Computed values

compound & space group & system & method & remark & E_form [eV] \\
\hline
Ga4 Pt3 Ru1 Y2 & P-4m2 & neutral point defect Ru_{Pt} (5-fold site), 40-atom host supercell, chemical potentials taken from the elemental phases & LDA & doubtful: it includes the strain energy of another functional's geometry & 1.62 \\
Ca5 Ge3 & I4/mcm & neutral point defect Va_{Ca} (5-fold site), 32-atom supercell, Ge-rich conditions & PET-OMat-S (machine-learned potential) & - & 1.21 \\
Si4 Sn3 & C2/m & neutral point defect Va_{Sn} (site 3 of 3), 42-atom supercell, Sn-rich conditions & r2SCAN & - & 3.66 \\
Ba1 O9 Sr2 Ti3 & P-3m1 & neutral point defect Va_{O} (site 1 of 2), 30-atom host supercell, chemical potentials taken from the elemental phases & r2SCAN & - & 5.83 \\
Mo5 W2 & I4/mmm & neutral point defect Va_{Mo} (next to 8 W), 35-atom supercell, Mo-rich conditions & r2SCAN & - & 3.67 \\
Ba2 Pd1 Pt3 Zn4 & P-4m2 & neutral point defect Zn_{Pt} (4-fold site), 30-atom host supercell, chemical potentials taken from the elemental phases & PBEsol & - & 1.10 \\
Ca2 Ge2 Pt1 & C2/m & neutral point defect Va_{Ca} (8-fold site), 30-atom host supercell, chemical potentials taken from the elemental phases & MACE-MPA-0 (machine-learned potential) & - & 2.57 \\
Ag2 Ba1 Sn3 & P6/mmm & neutral point defect Va_{Ba}, 36-atom host supercell, chemical potentials taken from the elemental phases & PBEsol & doubtful & 2.78 \\
As1 Hf1 & R3m & neutral point defect Va_{Hf} (site 1 of 2), 28-atom supercell, Hf-rich conditions & WC & doubtful: it includes the strain energy of another functional's geometry & 2.62 \\
ScZn3InO6 & R3m & neutral Zn vacancy (site 3 of 3), 33-atom cell, from the pure elements & WC & doubtful: it includes the strain energy of another functional's geometry & 5.39 \\
Mn1 Mo1 Nb1 Ta1 & F-43m & neutral point defect Mn_{Mo}, 32-atom host supercell, chemical potentials taken from the elemental phases & PBEsol & - & -0.14 \\
Au2 Ba4 O8 Sr1 & I4/mmm & neutral point defect Va_{Ba}, 60-atom host supercell, chemical potentials taken from the elemental phases & r2SCAN+D3(BJ)+SOC & doubtful: it includes the strain energy of another functional's geometry & 5.90 \\